We ran PBEsol on HSE06 geometries on a substitutional calcium impurity at the gallium site neighboring a hydrogen interstitial defect in wurtzite GaN (charge +1, spin 1/2, about C1 symmetry, nucleus: Ga with 4 N at 1.93 to 1.96 Å, 1.96 Å from the atom with the most spin) and found that its e²qQ/h for ⁶⁹Ga is 13.1 MHz and its Voronoi spin population of the atom is -0.001 electrons.